AgPdY2 (P4/mmm, tetragonal) by DFT-HSE06 → theoretical band gap E_g 0.00 eV
GaN2Ti (R3m, rhombohedral) by DFT-PBEsol → heat of formation -0.98 eV atom⁻¹
O2Pb (C2/m, monoclinic), at a pressure of 12 GPa by DFT-PBEsol → D(E) averaged from about 0.2 eV below to about 0.2 eV above E_F 0.195 states/eV per atom
Al2GeSe (I-42d, tetragonal) by DFT (LDA) → volume 23.1 Å^3/atom